formula, space group, system, functional, remark, result
Fe₂Mn₃Ni₃, Pmmm, -, PET-OMat-S (machine-learned potential), -, lowest q = 0 optical phonon frequency ν_opt (minus sign if imaginary) 145.2 cm^-1
CoNiGe₄, R3̄m, -, PET-OMat-S (machine-learned potential), -, bulk modulus B 123 GPa
MoZn₇, Fm3̄m, -, DFT-PBEsol, -, D(E) averaged from about 0.2 eV below to about 0.2 eV above E_F 0.298 states/eV per atom
HfZrS4, Pmmn, -, revTPSS, -, theoretical min. direct gap 0.792 eV
ScSbSeTe₂, -, sheet, DFT-PBE, doubtful, electron effective mass m* 0.30 m0
LiMgF₃, Pm3̄m, -, SevenNet-l3i5 (machine-learned potential), -, longitudinal wave velocity of the polycrystalline aggregate 6.905 km s⁻¹; aggregate shear-wave velocity V_S 3.965 km s⁻¹; θ_D from elastic constants 573.7 K
SnHfO₄, Cmmm, -, PBE0@PBE, -, theoretical min. direct gap 4.895 eV
SnPtS4, P2/m, at 1 GPa, PET-OMat-S+D3(BJ) (machine-learned potential), -, V/N 19.4 Å3/atom